DFT results

Task: estimate the harmonic transition-state theory on RPBE//rev-vdW-DF2 result for the reaction Ru(MeCp)2* + O* → Ru(MeCp)* + cyclo[C(CH3)(O)CHCHCHCH]* on Ru(0001) precovered with 7.5 O per nm² (1.59 nm² of surface per periodic cell) (remark: only an estimate, as no saddle converged; may be too fast, as any rise to the separated fragments isn't counted).
Answer: 200 °C forward rate constant per site at unit coverages, log10(k/s⁻¹) -14.1, 300 °C forward rate constant per site at unit coverages, log10(k/s⁻¹) -9.3 and 400 °C forward rate constant per site at unit coverages, log10(k/s⁻¹) -6.0

Q: What does r2SCAN give for a Ga atom (bonded to 4 O; 3.61 Å from the defect) at an O vacancy (charge 0; the missing O was bonded to 4 Zn; nearest metals Zn at 1.5 Å, Zn at 1.7 Å, Zn at 2.4 Å, Zn at 2.9 Å and Zn at 3.0 Å) in amorphous Ga-Zn-O with Ga:Zn = 1:5 (remark: not checked against measurements; a learned potential made the glass; includes a lasting rearrangement of the glass; with the core hole its sign may differ)?
A: The Ga 1s binding energy shift without final-state effects, relative to the Ga average in the defect-free film is -0.16 eV and the Ga 1s binding energy shift in the initial-state approximation, relative to the same atom without the defect is 0.08 eV.

Q: What does r2SCAN give for an O atom (bonded to 3 Ga; 3.39 Å from the defect) at an O vacancy (charge 0; the missing O was bonded to 3 Ga; nearest metals Ga at 1.6 Å, Ga at 1.8 Å, Ga at 2.1 Å, Ga at 3.1 Å and Ga at 3.3 Å) in Ga2O3 (amorphous) (remark: such values missed their lab check; a learned potential made the glass)?
A: The ¹⁷O quadrupole coupling C_Q (eQV_zz/h) is 5.13 MHz and the EFG asymmetry parameter η is 0.64.

Q: What does TASK on r2SCAN+rVV10 geometries give for 2H-WSe2 (space group P63/mmc) with O replacing 1% of the Se atoms (3.2×10²⁰ cm⁻³) (layered bulk, periodic dopants (q = 0), undoped r2SCAN+rVV10 cell, w/o SOC) (remark: not checked against measurements)?
A: The energy shift of the top of the valence band on doping, with the cores of the host atoms lined up is 0.023 eV, the valence-band-edge spectral weight after doping is 98 %, the O share of the VB edge is 0.7 %, the ΔEC on doping (host-core aligned) is 0.018 eV, the band-unfolding weight of the CBM state is 97 % and the fraction of the conduction band edge state on oxygen is 0.2 %.

Q: What does r2SCAN give for a Zn atom (bonded to 4 O; 3.57 Å from the defect) (the higher in coupling of 2 such) at an O vacancy (charge 0; the missing O was bonded to 1 In and 3 Zn; nearest metals Zn at 1.7 Å, Zn at 1.7 Å, Zn at 1.7 Å, In at 2.5 Å and In at 3.4 Å) in amorphous In-Zn-O with In:Zn = 1:5 (remark: such values missed their lab check; a learned potential made the glass)?
A: The C_Q(⁶⁷Zn) is 33.4 MHz and the EFG asymmetry parameter η is 0.37.

Q: What does r2SCAN give for the Mg(Al)-H(i) associate in α-aluminum oxide [R-3c] (N↑ − N↓ equivalent to 2 μB at q = +2 and 1 μB at q = +1) (remark: it has rearranged away from the named sites; one charge is never the lowest (negative U); one charge would lose its carrier to a band; from an extrapolated curve; such barriers missed their lab check, and real ones can be far lower)?
A: The Marcus barrier for hole capture in charge state +1 is 0.26 eV.

Q: What does B2GP-PLYP-D3(BJ)//ωB97X-D3(BJ) give for the gas-phase dissociative electron attachment e⁻ + Cr(CO)5(SMe2) → Cr(CO)5⁻ + Me2S (remark: not checked against measurements; spin-contaminated)?
A: The thermodynamic energy threshold E_thr at 0 K is -0.03 eV.

Task: estimate the r2SCAN+rVV10 result for the ligand transfer F* + Zn(C2H5)2 → C2H5* + ZnF(C2H5), which hands C2H5 to a top Zr atom (originally bonded to 5 F and 3 O) on m-ZrO2(-111) fluorinated to 18.0 F per nm² (simulation cell with a 1.33 nm² cross-section parallel to the surface) (remark: the starting site has a lower form; the surface is metastable, as it has a lower form).
Answer: difference in zero-point energy between the transition state and the adsorbed state (TS minus adsorbed) 0.01 eV, zero-point energy correction to the transition-state energy, relative to the separated reactants 0.04 eV, change in zero-point energy on adsorption, before reaction 0.03 eV and ZPE(separated products) − ZPE(separated reactants) 0.01 eV

Task: estimate the r2SCAN-D4/SMD//B3LYP-D4 with no outer waters result for the binding of C2H4O7P2⁴⁻ to [Ce(H2O)8]³⁺ in water to give [Ce(C2H4O7P2)(H2O)4]⁻ and 4 H2O (ligand, in any protonation state: 1-hydroxyethane-1,1-diphosphonate) (remark: the same calculation in ωB97M-V/SMD missed its lab check; the method's mean absolute error on like measurements is 10.1 log units; Ce's f orbital was held fixed, which can move it by several kJ/mol).
Answer: lg K for complex formation at 25 °C 33.3

Task: estimate the r2SCAN+rVV10 + spin-orbit coupling result for Nb on W's site beside P on S's site in free-standing monolayer 2H-WS2 (remark: such values missed their lab check).
Answer: (0/−) level relative to the valence band maximum 0.43 eV, (0/−) level's depth below the conduction band minimum 1.28 eV, vacuum-aligned ε(0/-1) -5.29 eV, (−/2−) level relative to the valence band maximum 1.52 eV, (−/2−) level's depth below the conduction band minimum 0.19 eV and vacuum-aligned ε(-1/-2) -4.20 eV

Q: What does HSE06 give for the S(O)-Zr(Hf) associate in monoclinic hafnia (ground-state configuration in each charge state) (remark: not checked against measurements)?
A: The minimum eigenvalue of the elastic dipole tensor P(q = +2), electron chemical potential at the VBM (positive for a defect that expands the host) is 5.7 eV, the middle of the three eigenvalues of the elastic dipole P, charge state q = +2, Fermi level pinned at the VBM, P > 0 for expansion is 12.1 eV and the elastic dipole tensor, max. principal value (q = +2, EF at VBM, > 0 for expansion) is 18.9 eV.

Task: estimate the r2SCAN ΔSCF on r2SCAN+rVV10 geometries result for an O atom (bonded to C and Al, and to Si of the surface) of intact adsorbed AlMe2(OiPr) on bare (0001) face of beta-Si3N4 (coverage 0.67 × 10¹⁴ cm⁻²) (remark: not checked against measurements; the surface is metastable, as it has a lower form; at best metastable, as a reacted form is lower).
Answer: O 1s core-electron binding energy shift (ΔCEBE) from O bonded to both C and Al in an isolated (CH3)2AlOCH(CH3)2 molecule 2.35 eV, initial-state part of the O 1s shift (relative to O bonded to C and Al in gaseous AlMe2(OiPr)) 3.67 eV and final-state (screening) part of the O 1s shift (relative to O bonded to C and Al in gaseous AlMe2(OiPr)) -1.32 eV

Task: estimate the r2SCAN result for oxygen vacancy with incorporated nitrogen near the interface between amorphous Al2O3 and the amorphous InGaZnO4 beneath it (2.4 Å from interface 1 on the amorphous InGaZnO4 side) (remark: one site in one model; the glass itself may hold the carrier; includes a wider rearrangement of the stack; the same calculation in HSE06 missed its lab check).
Answer: Fermi level above the amorphous InGaZnO4 VBM at which charge states +5 and -1 have equal formation energy 1.20 eV

Q: What does RPBE on r2SCAN geometries give for a Ge(N) center in tetragonal dimolybdenum nitride [I4_1/amd] (remark: not checked against measurements; the host's order may not be its lowest; the perfect host can distort, which makes this less sure)?
A: The Ge impurity formation energy, referenced to bulk Ge and N2 is 4.05 eV.

Task: estimate the r2SCAN-D4//ωB97X-D3(BJ) result for the gas-phase reaction Hf(N(CH3)2)3Cp + HOSiH2OSiH2OH → Hf(OSiH2OSiH2OH)(N(CH3)2)2Cp + HN(CH3)2 (path: direct proton transfer from the second OH; second reactant: a molecular model of a pair of neighbouring silanols; surface modeled: silica) (remark: not checked against measurements).
Answer: enthalpy of activation at 298 K (singlet pathway, from separated reactants) -57.2 kJ mol⁻¹

Q: What does rev-vdW-DF2 give for the band of the symmetric Rh-C stretch of CH3 bonded to two Rh (one mode per cell) at the reacting site after the step OMe* → O* + CH3* (earlier: OMe is adsorbed alone) on pristine Rh(111) slab (cell covering 1.0 square nanometres) (remark: the product may have lower forms)?
A: The ⟨d⟩ of the stretching bonds is 2.146 Å.